Simulation summary

Task: estimate the r2SCAN meta-GGA result for Zn substituting for Al at the Σ5 (310)[001] symmetric tilt grain boundary in θ-CuAl2 (solute coverage 1.1 atoms/nm²) (remark: not checked against measurements; may include another fault beside the boundary).
Answer: segregation energy from the same sort of site in bulk CuAl2 (negative if bound) (most stable site) -0.23 eV